Compound; Symmetry; System; Method; Remark; Substitution energy E_sub [eV]
V2Pt3; I4/mmm; Ni substituting for Pt (next to 8 Pt and 4 V), 1 in 15; PET-OMat-S (machine-learned potential); -; 0.52
thortveitite-type Y2Si2O7; -; Ca on the Y site (Ca_Y), 1 in 6; DFT-PBEsol; -; 3.99
ZrSi2; C2/c, No. 15; Ni on the Si site (Ni_Si) (next to 2 Si and 6 Zr), 1 in 20; r2SCAN+rVV10; -; 0.34
LaCu4Ga; F-43m, No. 216; Zn on the Cu site (Zn_Cu), 1 in 16; r2SCAN+rVV10; -; 0.23
Sc2Se; P63/mmc; Ta substituting for Sc, 1 in 16; SevenNet-0 (machine-learned potential); -; 0.50
Cd2ZnSSe2; P3m1, No. 156; Hg on the Zn site (Hg_Zn), 1 in 4; DFT-PBEsol; -; 0.94
Mg4Au2Ag3; P-3m1; Pd substituting for Ag (14-fold site), 1 in 12; DFT-HSE06; -; -0.86
NiAs-type TiSe; -; Li on the Ti site (Li_Ti), 1 in 18; MACE-MPA-0 (machine-learned potential); -; -0.73
Al2BP2As; P3m1, No. 156; Sn on the Al site (Sn_Al) (site 4 of 4), 1 in 16; DFT-PBEsol; doubtful; 1.75
Ti3Mn8Al; P3m1, No. 156; Zr on the Ti site (Zr_Ti) (next to 3 Al, 12 Mn and 1 Ti), 1 in 9; DFT-HSE06; doubtful: the cells may differ in a second way, such as a distortion that only some of them made, so their differences needn't come from the stated change; -0.08
IrGa2; P-62m, No. 189; Sn on the Ga site (Sn_Ga) (12-fold site), 1 in 18; vdW-DF-cx; doubtful: it includes the strain energy of another functional's geometry; 0.94
Cd2Hg3Zn2Te7; P1, No. 1; Ga on the Hg site (Ga_Hg) (site 3 of 3), 1 in 6; DFT-HSE06; doubtful: it includes the strain energy of another functional's geometry; 0.57
MgScPt; P31m, No. 157; Au on the Pt site (Au_Pt) (next to 6 Mg and 3 Sc), 1 in 18; DFT-r2SCAN; -; 1.01
V6AlSn; Pm-3, No. 200; Cd on the Al site (Cd_Al), 1 in 4; DFT-r2SCAN; -; 1.61
Fr2PtH2; I4/mmm, No. 139; Co on the Pt site (Co_Pt), 1 in 5; r2SCAN+rVV10; -; 2.65
Ni4AgIn; F-43m, No. 216; Pd on the Ag site (Pd_Ag), 1 in 4; DFT-PBEsol; "not the ground state; doubtful"; -0.59
AgCu4AuSn2; Amm2, No. 38; Mg on the Ag site (Mg_Ag), 1 in 4; optPBE-vdW; doubtful: it includes the strain energy of another functional's geometry; -0.49
BaLa3Ag4; P4/mmm, No. 123; Mg on the Ag site (Mg_Ag), 1 in 16; PET-OMat-S (machine-learned potential); -; 0.33
In3Te4; R-3m; Ti substituting for In (site 2 of 2), 1 in 12; r2SCAN+D3(BJ); -; -0.59
ilmenite-type MgGeO3; R-3, No. 148; W on the Ge site (W_Ge), 1 in 8; DFT-PBEsol; -; 1.50
NbSnS2Se2; P-3m1; Bi substituting for Sn, 1 in 4; DFT (LDA); doubtful: it includes the strain energy of another functional's geometry; 1.41
Ca2MgPt4Ge3; C222, No. 21; Ni on the Pt site (Ni_Pt) (site 2 of 3), 1 in 12; DFT-PBEsol; -; 0.40
ilmenite-type ZnSiO3; -; Na on the Zn site (Na_Zn), 1 in 8; r2SCAN+D3(BJ)-ATM; -; 1.73
Si5C; P2/m; O substituting for C, 1 in 4; DFT-PBEsol; -; -1.60
NiAl8; I4/mmm, No. 139; Si on the Al site (Si_Al) (next to 11 Al and 1 Ni), 1 in 24; OFR2; doubtful: it includes the strain energy of another functional's geometry; 0.42
AlNbO4; I41md; Cd substituting for Al, 1 in 6; PET-OMat-S (machine-learned potential); -; 6.34
A15 V3Ge; Pm-3n, No. 223; Na on the Ge site (Na_Ge), 1 in 8; MACE-MPA-0 (machine-learned potential); -; 5.01
melilite-type Sr2ZnSi2O7; -; Mg on the Zn site (Mg_Zn), 1 in 4; vdW-DF3-opt2; doubtful: it includes the strain energy of another functional's geometry; -2.86
ilmenite-type ZnSnO3; -; Mn on the Sn site (Mn_Sn), 1 in 8; DFT-HSE06; doubtful: it includes the strain energy of another functional's geometry; 0.07
BaSi2; R-3m, No. 166; Ge on the Si site (Ge_Si) (site 2 of 2), 1 in 16; PET-OMat-S (machine-learned potential); -; -0.11
SnPt4S10; P-1, No. 2; Rh on the Pt site (Rh_Pt) (site 2 of 2), 1 in 8; r2SCAN+rVV10; -; 0.22
Ti2RhCuAl8; P4/mmm, No. 123; Si on the Al site (Si_Al) (next to 5 Al, 2 Rh and 2 Ti), 1 in 16; DFT-r2SCAN; -; -0.32